Within r2SCAN, orthorhombic Zn₂GeO₄ in Pmn2₁ is found to have an E_form of -1.7 eV per atom.